Calculated properties

r²SCAN+rVV10 gives the reaction O-H* + CoCp(CO)2 → O-Co(CO)2* + CpH (CoCp(CO)2 = dicarbonyl(cyclopentadienyl)cobalt) at a full inhibitor layer of bis(dimethylamino)dimethylsilane (bound by SiMe2(NMe2)2 + H* → SiC4H12N* + C2H7N; 0.7 per nm²) on methylated amorphous SiO<sub>2</sub> with 2.8 × 10¹⁴ Si-CH<sub>3</sub>/cm² and 1.4 × 10¹⁴ OH/cm² (SiOCH model) (simulation cell cross-section 1.45 nm²) (remark: one patch of a glass that a learned potential made; the slab may have a lower form) a Bader charge on the reacting O atom in the transition state of -1.42 e, a Bader charge on the reacting H atom in the transition state of 0.44 e, a Bader charge on the reacting Co atom in the transition state of 0.80 e and a Bader charge on the reacting C atom in the transition state of -0.17 e.